Calculated properties

[DFT-r2SCAN] barium nitride hydride in #160, point defect H_i×, vs. pure elements, 28 atoms/cell: E_form = 0.1 eV
[DFT-HSE06] TeY8 in #189, point defect V_Y× (13-fold site), 27-atom host supercell, Y-rich regime (remark: doubtful: it includes the strain energy of another functional's geometry): E_form = 2.3 eV
[r2SCAN+SOC] Ca5InGa2 in Fmmm, neutral Ca-on-In antisite, 32-atom cell, from the pure elements (remark: doubtful: it includes the strain energy of another functional's geometry): E_form = 2.5 eV
[r2SCAN+SOC] ordered In0.6Al0.4N in #166, point defect V_N× (site 1 of 3), vs. pure elements, 70 atoms/cell: E_form = 3.1 eV